B1 LiCl: calculated and measured properties

LO phonon: calculated: r2SCAN meta-GGA 400 cm⁻¹; DFT-LDA 412 cm⁻¹; DFT (PBE) 383 cm⁻¹; HSE06 hybrid DFT 396 cm⁻¹; revPBE 371 cm⁻¹; PBE0 397 cm⁻¹; HSE06+D3 423 cm⁻¹; r2SCAN+D4 405 cm⁻¹; RPBE 368 cm⁻¹; HSEsol 408 cm⁻¹; r2SCAN0 407 cm⁻¹; B3LYP 380 cm⁻¹; revPBE+D3 421 cm⁻¹; DFT (PBEsol) 400 cm⁻¹ | measured: 398 cm⁻¹ (derived from TO frequency and measured dielectric constants, Lyddane-Sachs-Teller relation)
Thermal expansion at 300 K: calculated: DFT-LDA 35.84 10⁻⁶/K; PET-OMAD-S (machine-learned potential) 46.3 10⁻⁶/K; DFT (PBE) 50.29 10⁻⁶/K; DFT (PBEsol) 41.11 10⁻⁶/K | measured: 44 10⁻⁶/K; 44.1 10⁻⁶/K (298 K)